Calculated properties

Sc2Ni17C3 (space group R-3m) / r²SCAN / calculated bandgap energy 0.00 eV
monoclinic Li₂MnCl₅ (lithium manganese chloride) (space group Cm) / r2SCAN+U / mean local plus induced spin moment per Mn atom 4 Bohr magnetons